Computed values

Crystal & Case & Functional & Remark & Barrier to reach the tetragonal phase [meV per formula unit] \\
\hline
polar orthorhombic ZrO2 (space group Pca2_1) with 6.25% of the cations replaced by Si and 6.25% by Ce & unstressed, one Zr28Si2Ce2O64 SQS, uniform polarization inversion, polar → tetragonal → reversed polar & r2SCAN+rVV10 & not checked against measurements; the reversed state isn't stable & 4.8 \\